Calculated properties

| Compound | Symmetry | System | Functional | Remark | Result |
|---|---|---|---|---|---|
| plutonium diantimonide (PuSb2) | Cmce, #64 | (110)-oriented surface, 6.5 Å film | DFT-PBEsol | - | total magnetic moment per atom 1.68 μB per atom |
| TaRhCoZn | I-4m2 | neutral Zn-on-Rh antisite, 32-atom cell, from the pure elements | DFT-r2SCAN | - | energy of formation 1.95 eV |
| CoRh15Al16 | Fm-3m | - | HISS | - | electronic DOS in a window of about ±0.4 eV centered on the Fermi energy 0.180 states/eV per atom |
| WV2Si2 | P4/mbm, #127 | (100)-oriented surface, 19.3 Å film | DFT-PBEsol | - | E_vac − EF 4.72 eV |
| AlSeO4F | P-1, #2 | neutral fluorine vacancy defect (Vac_F), 28-atom cell, from the pure elements | DFT-HSE06 | doubtful: the cell, or its vacuum, may be too small for this result | energy of formation 5.78 eV |
| YbAl2Ge2 | P-3m1 | (0001) surface, 13.5 Å film | DFT-r2SCAN | 4f levels left out | ionization potential (IP) 4.21 eV |
| Pb3ScBa4O12 | Im-3m, #229 | indium-on-lead substitution (In_Pb), 1 in 6 | DFT-r2SCAN | - | substitution energy E_sub -0.40 eV |
| Sc3Pd2Ag | P4/mmm | - | DFT-r2SCAN | - | electronic DOS in a window of about ±0.4 eV centered on the Fermi energy 0.687 states/eV per atom |